We ran DFT-r2SCAN on Ag3Pd3IrO8 (silver palladium iridium oxide) (C2/m) and found that its zz component of the Ir electric-field-gradient tensor in its principal axis system is -17.7 ×10²¹ V/m², its (Vxx − Vyy)/Vzz at the Ir site is 0.84, its magnitude of e²qQ/h at the Ir site is 350 MHz and its highest Ir NQR frequency is 194 MHz.
When W on In2AsP(110) is calculated with r2SCAN with HSE06 band edges (remark: this method failed a lab check: a barrier's change between two contacts on one III–V crystal; this method failed a lab check: a barrier's change between two nitrides or other such compounds on Si or Ge), the n-type barrier height is -0.15 eV and the p-type barrier height is 0.90 eV.
We ran r2SCAN+rVV10 on Y8AuGe3Te4 (R-3m) and found that its zz component of the Au electric-field-gradient tensor in its principal axis system is -11.4 ×10²¹ V/m², its (Vxx − Vyy)/Vzz at the Au site is 0.00, its magnitude of e²qQ/h at the Au site is 151 MHz and its highest Au NQR frequency is 75.4 MHz.
We ran r2SCAN+rVV10 with HSE06 band edges on S substituting for O in tin sesquioxide (Sn2O3) (R-3) and found that its (+/0) level relative to the valence band maximum is 0.26 eV and its (0/2-) level's depth below the conduction band minimum is 0.58 eV.
We ran DFT-r2SCAN on recoil-free γ-ray resonance absorption by iridium-193 in intermetallic Ta2IrAu (P4/mmm) and found that its QS(Ir) is -1.09 mm/s, its zz component of the Ir electric-field-gradient tensor in its principal axis system is -7.08 ×10²¹ V/m² and its (Vxx − Vyy)/Vzz at the Ir site is 0.00.
When Cr3AlB4 (chromium aluminum boride) (Pmmm) is calculated with DFT-r2SCAN, the ΘCW is -139 K.
When intermetallic VCrFeGa (F-43m) is calculated with DFT-r2SCAN, the density of electronic states at εF is 0.67 per eV per atom.
When Mn substituting for Zn in Cd3ZnS4 (cadmium zinc sulfide) (P-43m) (under the most favorable growth conditions for the defect) is calculated with r2SCAN with HSE06 band edges, the defect formation energy at the valence band maximum (q = +3) is 0.63 eV, the defect formation energy at the valence band maximum (q = +2) is 0.01 eV, the defect formation energy at the valence band maximum (q = +1) is -0.20 eV and the defect formation energy at the valence band maximum (q = 0) is 0.00 eV.
When intermetallic CuAuAl4 (P4/mmm) is calculated with DFT-r2SCAN, the zz component of the Au electric-field-gradient tensor in its principal axis system is -9.48 ×10²¹ V/m², the (Vxx − Vyy)/Vzz at the Au site is 0.00, the magnitude of e²qQ/h at the Au site is 125 MHz and the highest Au NQR frequency is 62.7 MHz.
When C12H12Cl3NO2 (P-1) is calculated with r2SCAN+rVV10 shifted to the HSE06 gap, the RI at 589 nm is 1.36.
We ran DFT-r2SCAN on intermetallic CoNi4Ir (P-1) and found that its zz component of the Co electric-field-gradient tensor in its principal axis system is 0.67 ×10²¹ V/m², its magnitude of e²qQ/h at the Co site is 6.76 MHz, its highest Co NQR frequency is 1.30 MHz, its zz component of the Ir electric-field-gradient tensor in its principal axis system is 1.09 ×10²¹ V/m² and its (Vxx − Vyy)/Vzz at the Ir site is 0.29.
We ran r2SCAN+rVV10 on La(001) on Y-ended YB2(0001) (aluminium diboride structure) and found that its equilibrium interfacial distance d0 is 3.21 Å.
We ran r2SCAN+rVV10 and r2SCAN on I-copper tungsten sulfide and found that its hole polaron effective mass is 1.3 m_e.
We ran DFT-HSE06 on Sb substituting for Sn in SnCdCu2Se2S2 (C2) and found that its (+/0) level relative to the valence band maximum is 0.61 eV and its (+/0) level's depth below the conduction band minimum is 0.25 eV.
We ran r2SCAN+rVV10 on C12H8Cl2FeN4 (P21/c) and found that its T_ord (mean field) is 44 K, its ΘCW is -63 K, its energy width of the spin-wave spectrum is 4.6 meV and its highest magnon speed is 2.1 km s⁻¹.
We ran r2SCAN+rVV10 with HSE06 band edges on a cubic NiO (100)/tetragonal Pb2ZrTiO6 (110) [perovskite (100)] heterostructure and found that its valence-band edge of NiO above that of Pb2ZrTiO6 is 0.36 eV and its conduction-band edge of NiO above that of Pb2ZrTiO6 is 1.87 eV.
When NbMnSi (niobium manganese silicide) (Pnma) is calculated with r2SCAN with spin–orbit coupling, the μ_orb of Nb (spins ∥ b) is -0.012 μB, the μ_orb of Mn (spins ∥ b) is 0.033 μB, the μ_orb of Nb (spins ∥ a) is -0.010 μB and the μ_orb of Mn (spins ∥ a) is 0.032 μB.
We ran r2SCAN+rVV10 shifted to the HSE06 gap on C9H10N2S2 (P-1) and found that its Abbe number (νd) is 7.7.
When Pd2SrSbAs (P4/nmm) is calculated with DFT-r2SCAN, the elastic stiffness constant C44 is 15.2 GPa.
When intermetallic Ti3Mn2Rh (P4/mmm) is calculated with r2SCAN with spin–orbit coupling, the μ_orb of Mn (spins ∥ c) is 0.015 μB and the μ_orb of Mn (spins ∥ a) is 0.015 μB.
When intermetallic Mn2Pt9Bi (P4/mmm) is calculated with r2SCAN with spin–orbit coupling, the magnetic anisotropy constant K is 0.29 MJ/m³, the magnetocrystalline anisotropy (MCA) is 0.17 meV per magnetic atom, the μ₀H_a is 1.2 T, the magnetic hardness parameter κ is 0.99 and the theoretical (BH)_max is 75 kJ/m³.
When Al3Ag2IrZr2Hf (Amm2) is calculated with DFT-r2SCAN, the (Vxx − Vyy)/Vzz at the Hf site is 0.55.
When La6Au2S (lanthanum gold sulfide) (P21/c) is calculated with DFT-r2SCAN, the zz component of the Au electric-field-gradient tensor in its principal axis system is 23.9 ×10²¹ V/m², the (Vxx − Vyy)/Vzz at the Au site is 0.45, the magnitude of e²qQ/h at the Au site is 316 MHz and the highest Au NQR frequency is 163 MHz.
We ran DFT-r2SCAN on recoil-free γ-ray resonance absorption by gold-197 in Ba2Pt3AuGe4 (barium platinum gold germanide) (P-4m2) and found that its QS(Au) is 1.05 mm/s, its zz component of the Au electric-field-gradient tensor in its principal axis system is 9.89 ×10²¹ V/m² and its (Vxx − Vyy)/Vzz at the Au site is 0.00.
When holes in CaBeB2O5 (P21/c) is calculated with r2SCAN with spin–orbit coupling (remark: The holes are so heavy that they may hop rather than move in bands, which the calculation assumes), the (PF/τ)_max (900 K) is 15 ×10¹⁰ W/(m K² s).
When MnSbF4 (I41/amd) is calculated with r2SCAN with spin–orbit coupling, the μ_orb of Mn (spins ∥ c) is 0.003 μB, the μ_orb of Mn (spins ∥ a) is 0.001 μB and the μ_orb of Sb (spins ∥ a) is -0.056 μB.
When electrons in Cs2Zn3S4 (Ibam) is calculated with HSE06 with spin–orbit coupling, the (PF/τ)_max (300 K) is 4.5 ×10¹⁰ W/(m K² s) and the (PF/τ)_max (900 K) is 33 ×10¹⁰ W/(m K² s).
We ran DFT-r2SCAN on the 193Ir Mössbauer spectrum of MgIrO4 (P21/c) and found that its QS(Ir) is -4.97 mm/s, its zz component of the Ir electric-field-gradient tensor in its principal axis system is -32.2 ×10²¹ V/m² and its (Vxx − Vyy)/Vzz at the Ir site is 0.07.
When CePtAl5 (P4/mmm) is calculated with DFT-r2SCAN, the zz component of the Pt electric-field-gradient tensor in its principal axis system is -3.07 ×10²¹ V/m² and the (Vxx − Vyy)/Vzz at the Pt site is 0.00.
We ran DFT-r2SCAN on recoil-free γ-ray resonance absorption by gold-197 in intermetallic Sr2Au6Zn3 (R-3c) and found that its QS(Au) is 2.22 mm/s, its zz component of the Au electric-field-gradient tensor in its principal axis system is 19.3 ×10²¹ V/m² and its (Vxx − Vyy)/Vzz at the Au site is 0.72.
When rock-salt AgBr (Fm-3m) (on the r2SCAN structure) is calculated with G0W0@PBE, the calculated band gap is 2.26 eV. Measurements on it find a band gap of 2.7 eV (indirect).
We ran DFT-r2SCAN on intermetallic TiPtZn2 (P21/m) and found that its zz component of the Pt electric-field-gradient tensor in its principal axis system is -21.3 ×10²¹ V/m² and its (Vxx − Vyy)/Vzz at the Pt site is 0.34.